Calculated properties

We ran DFT (PBEsol) on the Np-Bi compound NpBi2 in No. 11 and found that its PBEsol gap of the bands other than f, at the valence in the Hubbard-I limit is 0.0 eV.